According to HSE06, an interstitial Rh atom in β-Si3N4 (net spin 0 μB at charge -1 and 1 μB at charge -2) (remark: one charge is never the lowest (negative U); from an extrapolated curve; such barriers missed their lab check, and real ones can be far lower) has a Marcus barrier height for electron trapping at the defect with charge -1 of 0.15 eV.

At the DD-r2SCAN level, substitutional S on the O site in ZnGaInO4 (P2/m, #10) (with its cations ordered, on the O site with 1 Ga + 3 In neighbours at a mean 2.15 Å, net spin 1 μB at charge +5 and 0 μB at charge +4, in a metastable form at charge +4) (remark: it has rearranged away from the named sites; one charge is never the lowest (negative U); an unsure charge correction; such barriers missed their lab check, and real ones can be far lower) shows a Marcus barrier height for electron trapping at the defect with charge +5 of 0.56 eV, a classical barrier for hole capture at charge state +4 (configuration-coordinate diagram) of 0.04 eV and a Marcus barrier height for hole trapping at the defect with charge +4 of 0.07 eV.